Simulation summary

ClCu2N2Sc (space group P-6m2, hexagonal); DFT-PBEsol; elastic constant C33: 288.8 GPa; elastic constant C44: 32.99 GPa; Poisson's ratio (Hill average): 0.342; longitudinal speed of sound in a polycrystal: 6.212 km/s; transverse speed of sound in a polycrystal: 3.048 km/s; elastic Debye temperature: 438.4 K
GeS4Se4Sn3 (space group P3m1, trigonal); PBE+D3(BJ); elastic constant C33: 31.86 GPa; elastic constant C44: 10.50 GPa; Poisson's ratio (Hill average): 0.252
AlInO3 (space group R3c, rhombohedral); DFT-PBE; elastic constant C33: 246.4 GPa; elastic constant C44: 85.13 GPa
AuCuSnBi (space group P3m1); DFT-PBE; elastic constant C33: 119.4 GPa; elastic constant C44: 23.23 GPa
C2Zr3 (space group R-3c, rhombohedral); DFT-PBEsol; elastic constant C33: 337.5 GPa; elastic constant C44: 96.55 GPa; Poisson's ratio (Hill average): 0.305; longitudinal speed of sound in a polycrystal: 6.714 km/s; transverse speed of sound in a polycrystal: 3.557 km/s; elastic Debye temperature: 479.2 K
Cr2MoN2Nb (space group P4mm, tetragonal); DFT-PBE; elastic constant C33: 509.0 GPa; elastic constant C44: 104.5 GPa; Poisson's ratio (Hill average): 0.281; longitudinal speed of sound in a polycrystal: 7.764 km/s; transverse speed of sound in a polycrystal: 4.287 km/s; elastic Debye temperature: 640.3 K
ordered CdS0.6Te0.4 (space group I-4m2, tetragonal); DFT-PBE; elastic constant C33: 53.78 GPa; elastic constant C44: 20.57 GPa
CIn2La6O (space group P4/mmm, tetragonal); DFT-PBE; elastic constant C33: 119.0 GPa; elastic constant C44: 35.76 GPa
AuCu2Ti (space group P4/mmm, tetragonal); DFT-PBEsol; elastic constant C33: 210.7 GPa; elastic constant C44: 77.60 GPa; largest spin moment on one atom: 0.276 μB
ordered InP0.5Sb0.5 (space group P3m1, trigonal); DFT-PBEsol; elastic constant C33: 103.3 GPa; elastic constant C44: 19.44 GPa
NbSiC2 (space group P3m1); DFT-PBE; elastic constant C33: 372.9 GPa; elastic constant C44: 38.07 GPa; Poisson's ratio (Hill average): 0.330; longitudinal speed of sound in a polycrystal: 7.763 km/s; transverse speed of sound in a polycrystal: 3.914 km/s; elastic Debye temperature: 565.1 K
Zr3CN (space group R-3); DFT-PBEsol; elastic constant C33: 347.9 GPa; elastic constant C44: 105.4 GPa
Ru3Ta2Ti (space group P4/mmm, tetragonal); DFT-PBEsol; elastic constant C33: 356.1 GPa; elastic constant C44: 89.75 GPa
ordered Cs0.25Rb0.75Au (space group P4/mmm, tetragonal); DFT (LDA); elastic constant C33: 27.33 GPa; elastic constant C44: 15.12 GPa; Poisson's ratio (Hill average): 0.323
Se2SnZn (space group R3m, rhombohedral); PBEsol+D3; elastic constant C33: 63.01 GPa; elastic constant C44: 10.68 GPa; Poisson's ratio (Hill average): 0.320
C3GeSi3Sn (space group R3m, rhombohedral); DFT-PBEsol; elastic constant C33: 321.1 GPa; elastic constant C44: 29.98 GPa